Computed values

[DFT-r2SCAN] monoclinic Ag1 Au1 La2 Si2 [C2/m]: incompressibility = 87 GPa
[DFT-r2SCAN] tetragonal Ca2 N1 Sb1 Sr1 [P4/mmm]: incompressibility = 58 GPa
[PET-OMat-S (machine-learned potential)] Ag6Ni2RhAu3 [Cmmm]: incompressibility = 116 GPa
[DFT-r2SCAN] Tl2InN3O6 [C2]: incompressibility = 24 GPa
[PET-OMat-S (machine-learned potential)] tetragonal Co2 Sc1 Ti1 [P4/mmm]: incompressibility = 130 GPa
[PET-OMat-S (machine-learned potential)] tetragonal In1 Mg1 Zr2 [I4/mmm]: incompressibility = 76 GPa
[DFT-PBEsol] monoclinic Au3 In2 Ni2 Pd2 [Cm]: incompressibility = 166 GPa
[rigid-ion Morse (force field)] monoclinic Ge3 Ni2 O8 [C2/m]: incompressibility = 167 GPa
[MACE-MPA-0 (machine-learned potential)] cubic Al3 Ga1 Mn4 Nb4 Ru4 [P-43m]: incompressibility = 208 GPa
[DFT-PBEsol] tetragonal HZO [I4_1/a]: incompressibility = 198 GPa
[PET-MAD-S 1.6 (machine-learned potential)] monoclinic As1 Fr8 Hg2 P3 [Pm]: incompressibility = 16 GPa
[DFT-PBEsol] hexagonal Ag3 In2 La1 [P6_3/mmc]: incompressibility = 79 GPa